Simulation summary

CsF₄Pu [Pnma] by r2SCAN+U -> sizes of spin moments (with spin-orbit coupling, Pu) 4.22 μB, net spin moment (with spin-orbit coupling) 4.85 μB per formula unit
Ba₂MgNpO₆ [Fm3̄m] by DFT-r2SCAN -> sizes of spin moments (with spin-orbit coupling, Np) 0.94 μB
Sr2UVS6 [P-1] by DFT-r2SCAN -> sizes of spin moments (with spin-orbit coupling, U) 1.16 μB, sizes of spin moments (with spin-orbit coupling, V) 1.62 μB, net spin moment (with spin-orbit coupling) 2.93 μB per formula unit
MnN₆Th₃ [Cmc2₁] by DFT-r2SCAN -> sizes of spin moments (with spin-orbit coupling, Mn) 0.91 μB, net spin moment (with spin-orbit coupling) 1.01 μB per formula unit
Ni5(TeO3)4Cl2 [C2/c] by r2SCAN+U+rVV10 -> sizes of spin moments (with spin-orbit coupling, Ni) 1.69 μB
Tl2Cu3RhF12 [C2/m] by r2SCAN+U -> sizes of spin moments (with spin-orbit coupling, Cu) 0.80 μB, sizes of spin moments (with spin-orbit coupling, Rh) 0.57 μB
Au₆MnSn [P4/mmm] by DFT-r2SCAN -> sizes of spin moments (with spin-orbit coupling, Mn) 4.37 μB
Co₇FeIr₂ [P1̄] by DFT-r2SCAN -> sizes of spin moments (with spin-orbit coupling, Fe) 3.03 μB, sizes of spin moments (with spin-orbit coupling, Co) 1.99 μB, sizes of spin moments (with spin-orbit coupling, Ir) 0.67 μB, net spin moment (with spin-orbit coupling) 17.45 μB per formula unit
CmBS₃ [Pna2₁] by DFT-r2SCAN -> sizes of spin moments (with spin-orbit coupling, Cm) 6.59 μB
CaNpO₆Pd [P3̄1c] by DFT-r2SCAN -> sizes of spin moments (with spin-orbit coupling, Np) 0.95 μB, net spin moment (with spin-orbit coupling) 0.94 μB per formula unit
BiGa₂IrO₈ [Cmmm] by DFT-r2SCAN -> sizes of spin moments (with spin-orbit coupling, Ir) 0.71 μB
Au₅Ni [Amm2] by DFT-r2SCAN -> sizes of spin moments (with spin-orbit coupling, Ni) 0.72 μB
Cs₃Se₈ThU₃ [R3̄m] by r2SCAN+rVV10 -> sizes of spin moments (with spin-orbit coupling, U) 2.50 μB
Tl3Cu2F7 [I4/mmm] by DFT-r2SCAN -> sizes of spin moments (with spin-orbit coupling, Cu) 0.74 μB
NpI2Cl3 [Imm2] by r2SCAN+rVV10 -> sizes of spin moments (with spin-orbit coupling, Np) 2.24 μB, sizes of spin moments (with spin-orbit coupling, I) 0.12 μB
MnRh₄Sb₃Sr₂ [P4̄m2] by DFT-r2SCAN -> sizes of spin moments (with spin-orbit coupling, Mn) 3.95 μB
FeGaHfRh [F4̄3m] by DFT-r2SCAN -> sizes of spin moments (with spin-orbit coupling, Fe) 1.07 μB
FeMo₂Te₄ [P1] by r2SCAN+rVV10 -> sizes of spin moments (with spin-orbit coupling, Fe) 2.40 μB
Au₃V [P4/mmm] by DFT-r2SCAN -> sizes of spin moments (with spin-orbit coupling, V) 1.99 μB
FeNiTa₄ [P4/mcc] by DFT-r2SCAN -> sizes of spin moments (with spin-orbit coupling, Fe) 1.55 μB, net spin moment (with spin-orbit coupling) 0.78 μB per formula unit
AuNa₂O₂ [I4/mmm] by DFT-r2SCAN -> sizes of spin moments (with spin-orbit coupling, Au) 0.22 μB, sizes of spin moments (with spin-orbit coupling, O) 0.31 μB, net spin moment (with spin-orbit coupling) 0.92 μB per formula unit
InO₆Sr₂W [P2₁/c] by r2SCAN+U -> sizes of spin moments (with spin-orbit coupling, W) 0.42 μB, net spin moment (with spin-orbit coupling) 0.97 μB per formula unit
La₂P₄PtRh₃ [P4̄m2] by DFT-r2SCAN -> sizes of spin moments (with spin-orbit coupling, Pt) 0.19 μB
HfO₆Sr₂Tc [Fm3̄m] by DFT-r2SCAN -> sizes of spin moments (with spin-orbit coupling, Tc) 1.62 μB